DFT results

| Crystal | Symmetry | System | Method | Remark | Result | experiment |
|---|---|---|---|---|---|---|
| Mg2Zn3S4Se | Imm2 | (010) surface, 7.8 Å film | HISS | - | calculated band-gap energy 3.9 eV | - |
| CdSe | P42/mnm | (110) surface, 7.9 Å film | HISS | - | calculated band-gap energy 2.7 eV | bulk CdSe (hexagonal (α)): band gap 1.7 eV (direct) |
| D03 AlCu3 | - | Au(Al), 1 in 8 | vdW-DF2 | doubtful: it includes the strain energy of another functional's geometry | substitution energy E_sub 0.9 eV | - |
| In4AlPSb4 | Imm2 | (100) surface, 4.4 Å film | r²SCAN | - | calculated minimum vertical band gap 1.576 eV | - |
| PdSb4Si2Ti8 | C2 | Pd(Si)⁰, 30-atom cell | r²SCAN | - | average outward displacement of the defect's nearest neighbors 0.059 Å; largest atomic shift in the host crystal 0.093 Å | - |
| MnNi5P | P4/mmm | - | HSE | - | N(E) within ~0.4 eV of E_F 0.280 states/eV per atom; spin polarization ratio near the Fermi energy -6.55 %; largest on-site spin moment 4.143 μ_B | - |
| BiCu3Sn2 | P6_3/mmc | Ge(Sn), 1 in 12 | SG4 | doubtful: it includes the strain energy of another functional's geometry | substitution energy E_sub 0.4 eV | - |
| Sc7Ge2Te2 | Imm2 | - | PET-OMat-S (machine-learned potential) | without LO-TO splitting | highest phonon wavenumber at q = 0 (without LO–TO splitting) 264 1/cm | - |
| InIr2Nb2 | P4/mbm | (100) facet, 7.7 Å film | r2SCAN+D3(BJ)+SOC | - | vacuum work function 4.3 eV | - |
| In8P3As5 | R3m | neutral P vacancy (site 2 of 3), 48-atom cell, from the pure elements | SevenNet-l3i5 (machine-learned potential) | - | ΔE_f 2.1 eV | - |
| Co3Fe2Pt4 | C2/m | - | GGA-PBEsol | - | B_0 241 GPa | - |
| S3Sb4Se3 | Pmc2_1 | two-dimensional structure, 2 layers | DFT-LDA | - | directionally averaged hole effective mass (harmonic mean) 0.764 m₀ | - |
| CaLa2Zn | Immm | - | mBEEF | doubtful: it includes the strain energy of another functional's geometry | E_f -0.1 eV per atom | - |
| C2N3Nb2Ti3 | I4/mmm | (001) facet, 10.8 Å film | r²SCAN | - | calculated band-gap energy 0.0 eV | - |
| GaN4Sc3 | Pmmm | - | HSE | - | calculated widest band gap in the vicinity of the Fermi level 1.466 eV; calculated energy of the lowest unoccupied state relative to the highest occupied state 1.466 eV | - |
| AgCaZn4 | F-43m | Zr(Ca), 1 in 4 | HSE | - | N(E) within ~0.4 eV of E_F 0.350 states/eV per atom | - |